DFT results

Calculations on a near-interface Si dangling bond with three O back-bonds at SiO2/Si-strained Si0.75Ge0.25(001) (3.6 Å into the amorphous SiO2 from interface 2, total charge 0, reaction: Si• + H2O → Si-OH + H) with RPBE (remark: one path at one site in one model; the bonds that change differ from those named; the released atom ends up bonded, not free; not checked against measurements) yield an EFS − E(DB⁰) − E(H2O, gas) of -1.14 eV.